First-principles data

formula, space group, system, functional, remark, substitution energy [eV]
MgCd5Se6, R3, "As substituting for Se (site 2 of 4), 1 in 12", r²SCAN, -, 2.3
Ag2HgSnS3Se, Cm, "Cl substituting for S (site 1 of 2), 1 in 12", SevenNet-0 (machine-learned potential), -, -0.9
intermetallic Ca₂In₈Ga, "Cmmm, No. 65", "Ge_In defect (site 3 of 3), 1-in-24 replacement", GGA-PBEsol, -, 0.3
Mg₂CdSe₃ (magnesium cadmium selenide), "Cc, No. 9", "P_Se defect (site 2 of 3), 1-in-18 replacement", r²SCAN, -, 3.0
Hf₃Ni₂Si₄ (hafnium nickel silicide), "C2/m, No. 12", "Ge_Si defect (3-fold site), 1-in-12 replacement", r2SCAN+rVV10, -, 0.6
Ga8 S1 Se5 Te2, "P1, No. 1", "As_Te defect (site 2 of 2), 1-in-4 replacement", r2SCAN+D3(BJ), doubtful, 0.8
InGa₅AlSb₇ (indium gallium aluminum antimonide), "Cm, No. 8", "Se_Sb defect (site 4 of 7), 1-in-21 replacement", GGA-PBEsol, doubtful, -0.2
B2 MnPd, "Pm3̄m, No. 221", "Bi_Mn defect, 1-in-16 replacement", GGA-PBEsol, -, 0.4
CaTi2O4-type MgAl₂O₄, -, "Cd_Mg defect, 1-in-6 replacement", HSE, doubtful, 4.3
ScOF, P41212, "P substituting for O, 1 in 16", MACE-MPA-0 (machine-learned potential), -, 7.1
Rb2VF4, I4/mmm, "Ba substituting for Rb, 1 in 8", WC, doubtful: it includes the strain energy of another functional's geometry, 0.8
HgMgSeTe, R3m, "In substituting for Hg, 1 in 7", SevenNet-l3i5 (machine-learned potential), -, -0.6